First-principles data

Crystal & Method & Mean Ta–neighbor distance (6 nearest neighbors) [Å] \\
\hline
gamma-TaNO & DFT-r2SCAN & 2.060 \\